DFT results

Compound & Symmetry & System & Theory & Result \\
\hline
Zn$_{3}$S$_{2}$Te & P3m1 & - & PET-OMat-S (machine-learned potential) & G$_{Hill}$ 26.65 GPa; polycrystalline Young's modulus (Hill) 68.92 GPa; elastic modulus C$_{11}$ 96.72 GPa; elastic modulus C$_{12}$ 34.51 GPa; elastic modulus C$_{13}$ 32.04 GPa; elastic modulus C$_{33}$ 109.8 GPa \\
BaRhIrSn$_{2}$ & I$\bar{4}$m2 & - & DFT-r2SCAN & formation energy from the elements -0.57 eV atom⁻¹ \\
Sc$_{6}$TeO$_{12}$ & R$\bar{3}$ & Ti dopant on a Sc site (Ti$_{Sc}$), on 1 of 12 sublattice sites & TASK & net magnetic moment of the simulation cell (spin only) 1 μB; largest on-site spin moment 0.245 μB \\
(1 0 0)-oriented MoIr$_{2}$Co surface & I4/mmm & 7.6 Å slab & DFT-r2SCAN & magnetization M 0.49 Bohr magnetons per atom \\